formula, system, method, remark, result
"the aqueous cleavage of the Si-O bond of Si(CH3)-O at a corner of the cage Si4O6, whose other corners bear H (a cluster model of a low-k organosilicate) by water (helped by H3PO4)", "3 further explicit waters, etchant at 1 mol/L, an alternative to the lowest path found, associative path", ωB97M-V/C-PCM//B3LYP-D4, this method missed its lab check, ΔG‡ at 25 °C (maximum rise in G from the reactants or any prior minimum) 88.4 kJ/mol
H3O⁺-mediated hydrolysis of the Si–O bond of the SiO_xN_y model cluster Si(NH2)(OH)2-OSiH3 in water, "3 extra explicit H2O, [etchant] = 1 M, associative pathway", ωB97M-V/C-PCM//B3LYP-D4, "this method missed its lab check; probably overstates the barrier, as another protonated group would leave first", ΔG‡ at 25 °C (maximum rise in G from the reactants or any prior minimum) 31.3 kJ/mol; log10 of the pseudo-first-order Eyring rate constant per bond in s⁻¹ at 25 °C and 1 mol/L etchant 7.3
breaking of the Si-N bond by F⁻(aq) in silicon nitride modeled as the cluster Si(NH2)F2-N(SiH3)2, "3 additional explicit water molecules, 1 M etchant, associative pathway, not the lowest path found", LC-ωPBE-D3(BJ)/SMD//B3LYP-D4, this method missed its lab check; ωB97M-V's Si-N barriers are far below those from measured etch rates, ΔG‡ at 25 °C (maximum rise in G from the reactants or any prior minimum) 68.1 kJ/mol
aqueous cleavage of the Si-Si bond of SiH(OSiH3)(SiH3)-SiH3 (a cluster model of silicon's native oxide) by F⁻, "3 extra explicit H2O, [etchant] = 1 M, associative pathway", DLPNO-CCSD(T)/CBS//B3LYP-D4 plus ωB97M-V/SMD solvation, "this method missed its lab check; B3LYP-D4 and ωB97M-V disagree, so the saddle may be misplaced", ΔG‡ at 25 °C (maximum rise in G from the reactants or any prior minimum) 80.2 kJ/mol; log10 of the pseudo-first-order Eyring rate constant per bond in s⁻¹ at 25 °C and 1 mol/L etchant -1.3
aqueous cleavage of the Y-O bond of Y(OH)2(H2O)-OSi(OH)3 (a cluster model of a silicate of Y) by water, "hydrolysis in pure water, 3 additional explicit water molecules", LC-ωPBE-D3(BJ)/SMD//B3LYP-D4, "this method missed its lab check; the metal has fewer neighbors than in many solids, so may react far more easily than its film; the metal may hold too few waters; ωB97M-V's barriers on metals are below measured ones; forms with a further bridge, which can be much lower, were left out", "ΔG‡ at 25 °C (maximum rise in G from the reactants or any prior minimum) 45.6 kJ/mol; log10 k (Eyring, per bond, k in s⁻¹, 25 °C, pure water) 4.8"
aqueous oxidation of the Si-Si bond of Si(OSiH3)(SiH3)(OH)-SiH3 (a cluster model of silicon with oxygen) by peracetic acid, "alternative to the lowest reaction path found, via single-step oxidation, 3 extra explicit waters, c(etchant) = 1 mol/L", LC-ωPBE-D3(BJ)/SMD//B3LYP-D4, this method missed its lab check, ΔG‡ at 25 °C (maximum rise in G from the reactants or any prior minimum) 102.0 kJ/mol
cleavage of the Si–O bond in SiF3-OSi(CH3)3 (a model cluster for a silylated oxide or low-k dielectric) by aqueous HF2⁻, "3 extra explicit H2O, [etchant] = 1 M, associative pathway", ωB97M-V/C-PCM//B3LYP-D4, "this method missed its lab check; rough, as its top isn't a saddle", ΔG‡ at 25 °C (maximum rise in G from the reactants or any prior minimum) 41.9 kJ/mol; log10 of the pseudo-first-order Eyring rate constant per bond in s⁻¹ at 25 °C and 1 mol/L etchant 5.5
the aqueous cleavage of the Si-O bond of Si(OSiH3)2(SiH3)-OSiH3 (a cluster model of silicon's native oxide) by F⁻, "3 further explicit waters, etchant at 1 mol/L, associative path", LC-ωPBE-D3(BJ)/SMD//B3LYP-D4, this method missed its lab check, ΔG‡ at 25 °C (maximum rise in G from the reactants or any prior minimum) 79.2 kJ/mol; log10 of the pseudo-first-order Eyring rate constant per bond in s⁻¹ at 25 °C and 1 mol/L etchant -1.1
"aqueous Y-O scission with H2O2 as the etching species (no O-O cleavage, YF2(H2O)-OY(OH)2(H2O) cluster for Y2O3)", "microsolvated by 3 extra waters, 1 mol/L etchant, metal binds the entering ligand first", LC-ωPBE-D3(BJ)/SMD//B3LYP-D4, "this method missed its lab check; the metal has fewer neighbors than in many solids, so may react far more easily than its film; the metal may hold too few waters; ωB97M-V's barriers on metals are below measured ones; forms with a further bridge, which can be much lower, were left out", ΔG‡ at 25 °C (maximum rise in G from the reactants or any prior minimum) 38.1 kJ/mol; log10 of the pseudo-first-order Eyring rate constant per bond in s⁻¹ at 25 °C and 1 mol/L etchant 6.1
OH⁻-induced splitting of the B–O bond in the borosilicate glass model B(OH)2-OSi(OH)3 under aqueous conditions, "3 extra explicit H2O, [etchant] = 1 M, associative pathway", LC-ωPBE-D3(BJ)/SMD//B3LYP-D4, this method missed its lab check, ΔG‡ at 25 °C (maximum rise in G from the reactants or any prior minimum) 49.8 kJ/mol; log10 of the pseudo-first-order Eyring rate constant per bond in s⁻¹ at 25 °C and 1 mol/L etchant 4.1
breaking of the Si–N bond by an aqueous HF2⁻ ion in a Si(OSiH3)2(NH2)-NHSiH3 cluster representing silicon oxynitride, "3 extra explicit H2O, [etchant] = 1 M, associative pathway", PBE0-D3(BJ)/SMD//B3LYP-D4, "this method missed its lab check; probably overstates the barrier, as another protonated group would leave first; ωB97M-V's Si-N barriers are far below those from measured etch rates", ΔG‡ at 25 °C (maximum rise in G from the reactants or any prior minimum) 46.6 kJ/mol; log10 of the pseudo-first-order Eyring rate constant per bond in s⁻¹ at 25 °C and 1 mol/L etchant 4.6
Si–O bond-breaking reaction of HF with the aluminum silicate cluster Si(OH)3-OAl(OH)2(H2O) in water, "3 additional explicit water molecules, 1 M etchant, associative pathway, not the lowest path found", r2SCAN-D4/SMD//B3LYP-D4, "this method missed its lab check; the metal has fewer neighbors than in many solids, so may react far more easily than its film; the metal may hold too few waters; forms with a further bridge, which can be much lower, were left out", ΔG‡ at 25 °C (maximum rise in G from the reactants or any prior minimum) 63.7 kJ/mol
the aqueous cleavage of the Si-O bond of Si(OH)-O at a bridgehead of the cage Si(OSiH2O)3SiH (a cluster model of SiO2) by H3PO4, "3 further explicit waters, etchant at 1 mol/L, associative path", ωB97M-V/C-PCM//B3LYP-D4, this method missed its lab check, ΔG‡ at 25 °C (maximum rise in G from the reactants or any prior minimum) 78.5 kJ/mol; log10 of the pseudo-first-order Eyring rate constant per bond in s⁻¹ at 25 °C and 1 mol/L etchant -1.0
the aqueous cleavage of the Si-Si bond of Si(SiH3)F2-SiH3 (a cluster model of silicon) by HO2⁻ (keeping its O-O bond), "3 further explicit waters, etchant at 1 mol/L, associative path", ωB97M-V/C-PCM//B3LYP-D4, "this method missed its lab check; rough, as its top isn't a saddle", "ΔG‡(25 °C, largest rise from reactants or any earlier minimum, incl. off-path) 80.2 kJ/mol; log10 of the pseudo-first-order Eyring rate constant per bond in s⁻¹ at 25 °C and 1 mol/L etchant -1.2"
"the aqueous cleavage of the Si-N bond of Si(OH)-NH at a corner of the cage Si4(NH)6, whose other corners bear H (a cluster model of silicon nitride) by OH⁻", "3 further explicit waters, etchant at 1 mol/L, associative path", ωB97M-V/C-PCM//B3LYP-D4, this method missed its lab check; ωB97M-V's Si-N barriers are far below those from measured etch rates, ΔG‡ at 25 °C (maximum rise in G from the reactants or any prior minimum) 63.7 kJ/mol; log10 of the pseudo-first-order Eyring rate constant per bond in s⁻¹ at 25 °C and 1 mol/L etchant 1.6
breaking of the Si-N bond by OH⁻(aq) in SiN_x modeled as the cluster Si(NH2)2(OH)-NHSiH3, "3 extra explicit H2O, [etchant] = 1 M, associative pathway", r2SCAN-D4/SMD//B3LYP-D4, this method missed its lab check; ωB97M-V's Si-N barriers are far below those from measured etch rates, ΔG‡ at 25 °C (maximum rise in G from the reactants or any prior minimum) 58.0 kJ/mol; log10 of the pseudo-first-order Eyring rate constant per bond in s⁻¹ at 25 °C and 1 mol/L etchant 2.6
"solution-phase oxidation by ClO⁻ of the Si–Ge linkage in SiH2(GeH3)–GeH3 (a cluster mimicking SiGe, with water as solvent)", "alternative to the lowest reaction path found, via single-step oxidation, 3 extra explicit waters, c(etchant) = 1 mol/L", ωB97M-V/SMD//B3LYP-D4, this method missed its lab check; ωB97M-V's barriers for Ge and SiGe are far above those from measured etch rates, ΔG‡ at 25 °C (maximum rise in G from the reactants or any prior minimum) 66.2 kJ/mol
aqueous cleavage of the Si-N bond of Si(OH)2-NH in the ring Si(OH)2NH(SiH2NH)3 (a cluster model of silicon nitride) by water, "associative mechanism, in pure water, 3 extra water molecules treated explicitly", LC-ωPBE-D3(BJ)/SMD//B3LYP-D4, this method missed its lab check; a lower path may exist; ωB97M-V's Si-N barriers are far below those from measured etch rates, "ΔG‡ at 25 °C (maximum rise in G from the reactants or any prior minimum) 82.5 kJ/mol; log10 k (Eyring, per bond, k in s⁻¹, 25 °C, pure water) -1.7"
the aqueous cleavage of the Si-N bond of SiF3-NHSiH3 (a cluster model of silicon nitride) by water (helped by NH4⁺), "3 further explicit waters, etchant at 1 mol/L, associative path", ωB97M-V/SMD//B3LYP-D4, this method missed its lab check; ωB97M-V's Si-N barriers are far below those from measured etch rates, ΔG‡ at 25 °C (maximum rise in G from the reactants or any prior minimum) 31.5 kJ/mol; log10 of the pseudo-first-order Eyring rate constant per bond in s⁻¹ at 25 °C and 1 mol/L etchant 7.3; base-10 logarithm of the second-order rate constant per bond in L/(mol·s) from the Eyring equation at 25 °C and infinite dilution 7.3
wet-etch step in which aqueous OH⁻ cleaves the Ge-H bond of the Ge cluster model GeH2(GeH3)-H, "3 added explicit waters, c(etchant) = 1 mol/L, direct no-adduct path instead of the lowest path located", ωB97M-V/C-PCM//B3LYP-D4, this method missed its lab check; ωB97M-V's barriers for Ge and SiGe are far above those from measured etch rates, ΔG‡ at 25 °C (maximum rise in G from the reactants or any prior minimum) 133.7 kJ/mol
aqueous cleavage of the Si-H bond of SiH(SiH3)2-H (a cluster model of silicon) by OH⁻ with N(CH3)4⁺, "1 M pre-complexed etchant, +3 explicit H2O, associative route, alternative to the lowest route found", r2SCAN-D4/SMD//B3LYP-D4, this method missed its lab check, ΔG‡ at 25 °C (maximum rise in G from the reactants or any prior minimum) 77.6 kJ/mol
the aqueous cleavage of the Si-O bond of Si(OSiH3)2F-OSiH3 (a cluster model of SiO2) by two HF, "3 further explicit waters, etchant at 1 mol/L, its parts already together, associative path", ωB97M-V/C-PCM//B3LYP-D4, this method missed its lab check, ΔG‡ at 25 °C (maximum rise in G from the reactants or any prior minimum) 75.1 kJ/mol; log10 of the pseudo-first-order Eyring rate constant per bond in s⁻¹ at 25 °C and 1 mol/L preassociated etchant -0.4
the aqueous cleavage of the Ge-O bond of GeH3-OH by H2O2 (keeping its O-O bond), "3 further explicit waters, etchant at 1 mol/L, an alternative to the lowest path found, associative path", ωB97M-V/SMD//B3LYP-D4, "this method missed its lab check; rough, as a constrained structure stands in for a saddle", ΔG‡ at 25 °C (maximum rise in G from the reactants or any prior minimum) 92.6 kJ/mol
"aqueous Si(OH)3-CH2SiH3 + HF2⁻ reaction (Si-C bond broken, SiC or SiCO cluster model)", "no further explicit waters, etchant at 1 mol/L, associative path", PBE0-D3(BJ)/SMD//B3LYP-D4, "this method missed its lab check; B3LYP-D4 and ωB97M-V disagree, so the saddle may be misplaced; with so few waters the separated reactants lie too high, so the etchant seems too reactive", ΔG‡ at 25 °C (maximum rise in G from the reactants or any prior minimum) 124.5 kJ/mol; log10 of the pseudo-first-order Eyring rate constant per bond in s⁻¹ at 25 °C and 1 mol/L etchant -9.0